Simulation summary

Crystal	Symmetry	Case	Functional	Remark	Result	observed
SeTa4Te	#99	-	r²SCAN+D4	-	exfoliation energy 24.1 meV/Å²; exfoliation energy without the dispersion term 8.66 meV/Å²	-
Ag16Cu8O32P7Pt	#1	-	r2SCAN meta-GGA	-	formation energy -1.11 eV/atom	-
CuTaZr	#129	-	r2SCAN meta-GGA	-	magnetic moment 0.00 μB/atom	-
B2Cu2S3Se	#5	-	a search for surface states (r²SCAN)	may differ on a face or cut of like energy	computed reach of empty surface states into the gap 0.35 eV; computed reach of filled surface states into the gap 0.00 eV; computed part of the gap that surface states fill 0.35 eV	-
AsSbSe3	#62	-	DD-r²SCANH with spin-orbit coupling	-	computed band gap 0.83 eV	-
Ga2Nd2Te	#166	-	r2SCAN meta-GGA	-	formation energy -1.23 eV/atom	-
Hf3C2O	C2/m	interstitial Br	r2SCAN meta-GGA	with one O atom pushed out of its site, with the framework broken	binding energy of one added Br atom -4.50 eV	-
MgSiO3 (magnesium metasilicate)	#15	(10-1) face, atoms: as cut, against: GaN	band alignment (HSE06, as a correction to r²SCAN)	-	barrier for electrons from GaN by HSE06 -1.34 eV; barrier for holes from GaN by HSE06 4.25 eV; limiting barrier from GaN by HSE06 -1.34 eV	-
β-Al2TiO5	Cmcm	-	r2SCAN meta-GGA	-	shear modulus 105 GPa; Young's modulus 268 GPa	Young's modulus = 17 GPa (ceramic)
AsAuO4	#15	-	r2SCAN meta-GGA	-	depth of the self-trapped hole's level 0.56 eV; hole self-trapping energy 0.158 eV	-
CoMoTi4	#65	(100) face	r2SCAN meta-GGA	-	surface energy 2.04 J/m2	-
AgPb11Sn4Te16	#139	-	DFT (PBEsol)	-	volume 32.2 Å³/atom	-
Fe2P2Rb	#139	Cu in an interstitial position (Cu_i)	r2SCAN meta-GGA	may include the filling of a band	binding energy of one added Cu atom -1.26 eV	-
As32Cd7Ge8HfIn16	#121	-	r²SCAN+rVV10	-	bulk modulus 61 GPa	-
Ti2Si2O7	C2/m	-	r2SCAN meta-GGA	-	density 3.61 g/cm³; energy above competing phases 39 meV/atom; cohesive energy 6.56 eV/atom	-
Co2TiSi	Fm-3m	-	r2SCAN meta-GGA	-	shear modulus 117 GPa; Young's modulus 299 GPa	-
In4Pt4Y	#137	-	r2SCAN meta-GGA	-	volume 22.0 Å³/atom	-
InNb3O9	#4	-	DD-RSH-CAM with spin-orbit coupling	-	computed excess of the least direct gap over the band gap by DD-RSH-CAM 0.13 eV	-
AgB7Ga24N32	#1	-	r²SCANh	-	formation energy -0.54 eV/atom	-
Y3W(PO4)4	P1	-	HSE06 hybrid DFT	-	computed least direct gap 3.69 eV	-
B2CoTa2	#127	(201) face	r2SCAN meta-GGA	on (201), with the saddle 0.64 eV below the gas	barrier to splitting gaseous H2O in r2SCAN 0.00 eV	-
Ga5Sr	#191	(10-11) face	r²SCAN+rVV10	-	surface energy 0.66 J/m2	-
AgAl3As2Se2	P-4m2	-	r²SCAN+rVV10	-	volume 23.5 Å³/atom	-
SrAgSb	P63/mmc	(10-11) surface	r2SCAN meta-GGA	may be polar	surface energy 0.85 J/m2	-
RuSe2	Pnnm	-	r2SCAN meta-GGA	-	bulk modulus 141 GPa	-
Cu9Mg2Y	#194	-	r2SCAN meta-GGA	-	shear modulus 47 GPa; Young's modulus 123 GPa	-
F7HfY	#4	-	r2SCAN meta-GGA	-	electronic permittivity by r2SCAN 2.19	-
BeRu3V2	#123	-	r2SCAN meta-GGA	-	bulk modulus 259 GPa	-
fluorite-type cobalt disilicide	#225	(111) face	RPBE	-	adsorption energy of N by RPBE 0.75 eV	-
S32TcTi15	#8	(001) face	r2SCAN meta-GGA	-	surface energy 0.45 J/m2	-
CsSH	I4/m	(112) surface	r²SCAN+rVV10	-	surface energy 0.27 J/m2	-
O8TlV3	#11	-	r2SCAN meta-GGA	-	shear modulus 15 GPa; Young's modulus 39 GPa	-